Computed values

[r2SCAN+rVV10] Be-doped tetragonal (P42/nmc) Hf0.5Zr0.5O2 with Be on 3.12% of cation sites and compensating vacancies on 1.56% of O sites, film constrained in plane to the (001) net of the polar phase, biaxially strained by 0%, own lowest-energy orientation, alloy modeled by one Zr16Hf15BeO63 SQS (remark: the tetragonal cell is distorted, and is tetragonal only on average): mean net Bader charge of Be = 1.77 e, mean net Bader charge of Hf = 2.73 e, mean net Bader charge of Zr = 2.69 e, mean net Bader charge of O = -1.36 e